Computed values

Within r²SCAN on HSE06 geometries, the zinc-chlorine pair (Zn(Al)–Cl(O)) in α-Al2O3 (+1 charge state, S = 1/2, symmetry close to C1) is found to have a total spin population on the Al atoms of -0.02 electrons, a total spin population on the Cl atoms of 0.01 electrons, a total spin population on the O atoms of 1.00 electrons and a total spin population on the Zn atoms of 0.01 electrons.
The germanium-beryllium pair (Ge(Al)–Be(Al)) in AlN (+1 charge state, S = 1/2, symmetry close to C1) was studied in DD-PBE0 on HSE06 geometries, where its total spin population on the Al atoms equals 0.01 electrons, its total spin population on the Be atoms equals 0.01 electrons, its total spin population on the Ge atoms equals 0.00 electrons and its total spin population on the N atoms equals 0.99 electrons.